Calculated properties

## Gd2Hg [P63/mmc]
r2SCAN+rVV10 results
net moment: 0.00 μB/atom

## tetragonal Zr$_4$TiSiSb$_2$ [#140]
r2SCAN results
net moment: 0.00 μB/atom

## tetragonal TaAu$_5$ [#123]
r2SCAN results
net moment: 0.00 μB/atom

## tetragonal FeIn$_8$Ga$_7$Sb$_{16}$ [#121]
r2SCAN+rVV10 results
net moment: 0.00 μB/atom

## orthorhombic Pr$_3$Ni$_4$Ga$_4$ [#71]
r2SCAN results
remark: 4f moments left out
net moment: 0.00 μB/atom

## cubic PtGe$_2$ [#225]
r2SCAN results
net moment: 0.00 μB/atom

## trigonal YSc$_2$S$_3$ [#164]
r2SCAN results
net moment: 0.00 μB/atom

## cubic Mo$_3$Ru [#223]
r2SCAN results
net moment: 0.00 μB/atom

## λ-MnO$_2$
r2SCAN results
net moment: 0.00 μB/atom

## orthorhombic K$_2$P$_2$S$_6$ [#71]
r2SCAN results
net moment: 0.00 μB/atom

## orthorhombic KCu$_2$S$_3$ [#63]
r2SCAN results
net moment: 0.00 μB/atom

## tetragonal Y$_2$BiO$_2$ [#139]
r2SCAN results
net moment: 0.00 μB/atom

## hexagonal TbMgGa [#189]
r2SCAN+rVV10 results
remark: 4f moments left out
net moment: 0.00 μB/atom

## hexagonal Co$_2$AsTe$_2$ [#194]
PBEsol results
net moment: 0.00 μB/atom

## Sc2OsZn [Fm-3m]
r2SCAN results
net moment: 0.00 μB/atom

## tetragonal KCdSb [#129]
r2SCAN+rVV10 results
net moment: 0.00 μB/atom

## Ti47MoIn16 [Cm]
r2SCAN results
net moment: 0.04 μB/atom

## orthorhombic CdSiN$_2$ [#33]
r2SCANh results
net moment: 0.00 μB/atom

## orthorhombic BaYCuTe$_3$ [#63]
r2SCAN+rVV10 results
net moment: 0.00 μB/atom

## monoclinic NiSiO$_3$ [#15]
r2SCAN+U results
net moment: 0.00 μB/atom

## monoclinic MgNb$_2$O$_6$ [#14]
r2SCAN results
net moment: 0.00 μB/atom

## AlSb [F-43m]
HSE06 results
net moment: 0.00 μB/atom

## orthorhombic LiCr$_3$O$_8$ [#58]
HSE06 results
net moment: 0.00 μB/atom

## half-Heusler LiMgP [F-43m]
r2SCAN results
net moment: 0.00 μB/atom